{"compound": "monoclinic HfO2", "space_group": "P21/c", "system": "Nb on Hf's site next to interstitial N, charge +1, spin 1/2, about C1 symmetry, nucleus: O with 4 Hf at 2.13 to 2.29 Å, 2.79 Å from the atom with the most spin", "method": "r²SCAN on HSE06 geometries", "remark": "this charge is never the stable one; in a test radical the isotropic part was over 25% off the all-electron value", "¹⁷O hyperfine coupling (Axx + Ayy + Azz)/3 [MHz]": -6.57, "electron–nuclear dipolar coupling constant T for ¹⁷O (A∥ = A_iso + 2T) [MHz]": -2.45}
{"compound": "HfSiO4 (hafnium(IV) silicate)", "space_group": "I4_1/amd, no. 141", "system": "titanium incorporated on the hafnium sublattice adjacent to a silicon-on-hafnium antisite defect, charge +1, spin 1/2, about C1 symmetry, nucleus: O with 1 Si at 1.68 Å and 1 Hf at 2.16 Å, with the most spin", "method": "HSE06", "¹⁷O hyperfine coupling (Axx + Ayy + Azz)/3 [MHz]": -51.6, "electron–nuclear dipolar coupling constant T for ¹⁷O (A∥ = A_iso + 2T) [MHz]": -120, "¹⁷O quadrupole coupling constant [MHz]": -12.8, "quadrupolar asymmetry parameter ηQ": 0.67, "local spin population from Voronoi analysis [electrons]": 0.769, "s contribution to the site's PAW-sphere spin magnetisation [electrons]": 0.012}
{"compound": "low quartz (silicon(IV) oxide)", "system": "sulfur incorporated on the oxygen sublattice adjacent to gallium incorporated on the silicon sublattice, charge 0, spin 1/2, about C1 symmetry, nucleus: O with 2 Si at 1.62 Å, 3.08 Å from the atom with the most spin", "method": "PBEsol on HSE06 geometries", "¹⁷O hyperfine coupling (Axx + Ayy + Azz)/3 [MHz]": -12.1, "electron–nuclear dipolar coupling constant T for ¹⁷O (A∥ = A_iso + 2T) [MHz]": -4.81, "¹⁷O quadrupole coupling constant [MHz]": -5.04, "local spin population from Voronoi analysis [electrons]": 0.034}
{"compound": "corundum (aluminum(III) oxide)", "system": "gold incorporated on the aluminum sublattice, charge 0, spin 1, about C3 symmetry, nucleus: O with 3 Al at 1.84 to 2.00 Å and 1 Au at 2.16 Å, 2.16 Å from the atom with the most spin, mean of 3 alike", "method": "PBEsol on HSE06 geometries", "¹⁷O hyperfine coupling (Axx + Ayy + Azz)/3 [MHz]": -32.4, "electron–nuclear dipolar coupling constant T for ¹⁷O (A∥ = A_iso + 2T) [MHz]": -14.7, "¹⁷O quadrupole coupling constant [MHz]": 2.70, "local spin population from Voronoi analysis [electrons]": 0.172}
{"compound": "monoclinic gallium sesquioxide", "system": "magnesium incorporated on the gallium sublattice adjacent to indium incorporated on the gallium sublattice, charge +1, spin 1, on the Ga site with 6 O at a mean 2.00 Å and the Ga site with 6 O at a mean 2.00 Å, about C1 symmetry, nucleus: O with 2 Ga at 1.92 to 2.12 Å and 1 Mg at 2.15 Å, with the most spin", "method": "r²SCAN on HSE06 geometries", "remark": "in a test radical the isotropic part was over 25% off the all-electron value", "¹⁷O hyperfine coupling (Axx + Ayy + Azz)/3 [MHz]": -46.8, "electron–nuclear dipolar coupling constant T for ¹⁷O (A∥ = A_iso + 2T) [MHz]": -56.9}
{"compound": "A-type lanthanum sesquioxide", "system": "tin incorporated on the lanthanum sublattice, charge -2, spin 1/2, about C1 symmetry, nucleus: O with 5 La at 2.39 to 2.88 Å, 3.38 Å from the atom with the most spin", "method": "HSE06", "remark": "this charge is never the stable one", "¹⁷O hyperfine coupling (Axx + Ayy + Azz)/3 [MHz]": -8.70, "electron–nuclear dipolar coupling constant T for ¹⁷O (A∥ = A_iso + 2T) [MHz]": -2.31, "¹⁷O quadrupole coupling constant [MHz]": 1.54, "quadrupolar asymmetry parameter ηQ": 0.27, "local spin population from Voronoi analysis [electrons]": 0.022, "s contribution to the site's PAW-sphere spin magnetisation [electrons]": 0.001}
{"compound": "baddeleyite (zirconium(IV) oxide)", "system": "gallium incorporated on the zirconium sublattice adjacent to fluorine incorporated on the oxygen sublattice, charge -1, spin 1/2, on the O site with 3 Zr at a mean 2.09 Å, about C1 symmetry, nucleus: O with 3 Zr at 2.08 to 2.18 Å, 2.48 Å from the atom with the most spin", "method": "PBEsol on HSE06 geometries", "remark": "this charge is never the stable one", "¹⁷O hyperfine coupling (Axx + Ayy + Azz)/3 [MHz]": -29.9, "electron–nuclear dipolar coupling constant T for ¹⁷O (A∥ = A_iso + 2T) [MHz]": -2.54, "¹⁷O quadrupole coupling constant [MHz]": 0.34, "local spin population from Voronoi analysis [electrons]": 0.036}
{"compound": "MgO", "space_group": "Fm-3m", "system": "Ga on Mg's site next to Ti on Mg's site, charge -1, spin 1, about C2v symmetry, nucleus: O with 5 Mg at 1.97 to 2.15 Å, 3.63 Å from the atom with the most spin, mean of 2 alike", "method": "PBEsol on HSE06 geometries", "¹⁷O hyperfine coupling (Axx + Ayy + Azz)/3 [MHz]": -1.50, "electron–nuclear dipolar coupling constant T for ¹⁷O (A∥ = A_iso + 2T) [MHz]": -0.80, "¹⁷O quadrupole coupling constant [MHz]": 0.59, "local spin population from Voronoi analysis [electrons]": 0.005}
{"compound": "ordered Hf0.5Zr0.5O2", "space_group": "Pc, no. 7", "system": "tungsten incorporated on the hafnium sublattice adjacent to gallium incorporated on the hafnium sublattice, polar orthorhombic phase, Hf and Zr in alternate (001) planes, charge -1, spin 1, about C1 symmetry, nucleus: O with 1 Ga at 2.07 Å, 1 W at 2.17 Å and 2 Zr at 2.17 to 2.31 Å, 2.17 Å from the atom with the most spin", "method": "r²SCAN on HSE06 geometries", "remark": "in a test radical the isotropic part was over 25% off the all-electron value", "¹⁷O hyperfine coupling (Axx + Ayy + Azz)/3 [MHz]": -4.21, "electron–nuclear dipolar coupling constant T for ¹⁷O (A∥ = A_iso + 2T) [MHz]": -2.27}
{"compound": "InGaZnO4 (indium gallium zinc oxide)", "space_group": "P2/m, no. 10", "system": "fluorine interstitial adjacent to lithium incorporated on the zinc sublattice, Ga and Zn ordered in rows, charge -1, spin 1/2, about C1 symmetry, nucleus: O with 2 Ga at 1.82 to 2.14 Å and 1 Zn at 2.12 Å, with the most spin", "method": "DD-PBE0 on HSE06 geometries", "¹⁷O hyperfine coupling (Axx + Ayy + Azz)/3 [MHz]": -40.8, "electron–nuclear dipolar coupling constant T for ¹⁷O (A∥ = A_iso + 2T) [MHz]": -113, "¹⁷O quadrupole coupling constant [MHz]": -10.9, "local spin population from Voronoi analysis [electrons]": 0.703}
{"compound": "zircon-type ZrSiO4", "system": "oxygen-site vacancy adjacent to lanthanum incorporated on the zirconium sublattice, charge 0, spin 1/2, about Cs symmetry, nucleus: O with 1 Si at 1.61 Å and 2 Zr at 2.15 to 2.31 Å, 1.61 Å from the atom with the most spin, mean of 2 alike", "method": "DD-PBE0 on HSE06 geometries", "remark": "this charge is never the stable one", "¹⁷O hyperfine coupling (Axx + Ayy + Azz)/3 [MHz]": -32.2, "electron–nuclear dipolar coupling constant T for ¹⁷O (A∥ = A_iso + 2T) [MHz]": -9.93, "¹⁷O quadrupole coupling constant [MHz]": -3.01, "local spin population from Voronoi analysis [electrons]": 0.058}